Simulation summary

formula & symmetry & case & theory & atomic volume [Å³/atom] \\
\hline
Ti2W3 & Fmmm & -1.5% biaxial strain in the (010) plane & r²SCAN & 15.7 \\
ZrVMoSi6 & P2, No. 3 & - & PBEsol & 14.0 \\
Si5C4Ge & R3m, No. 160 & at 8 GPa & PBEsol & 11.4 \\
Cd2SnMgS4 & Pmm2, No. 25 & - & PBE & 29.2 \\